| compound | case | method | remark | ²⁹Si HFC A_xx (principal value of smallest magnitude) [MHz] | intermediate-magnitude principal value of the ²⁹Si hyperfine tensor [MHz] | ²⁹Si A-tensor eigenvalue of greatest magnitude [MHz] |
|---|---|---|---|---|---|---|
| β-trisilicon tetranitride | O_N–Si_N center, charge -1, spin 1/2, on the N site with 3 Si at a mean 1.74 Å and the N site with 3 Si at a mean 1.74 Å, about C1 symmetry, nucleus: Si with 3 N at 1.75 to 1.76 Å and 1 Si at 2.19 Å, 2.86 Å from the atom with the most spin | HSE06 hybrid DFT | the isotropic part lacks core polarization | -30.6 | -33.3 | -40.3 |
| 4H-carborundum | Si_C–Ti_Si center, 4H polytype, charge -1, spin 1/2, on the quasi-cubic site of C and the quasi-cubic site of Si, about Cs symmetry, nucleus: Si with 4 C at 1.83 to 1.90 Å, 3.23 Å from the atom with the most spin, mean of 2 alike | HSE06 hybrid DFT | the isotropic part lacks core polarization | -19.5 | -20.3 | -23.3 |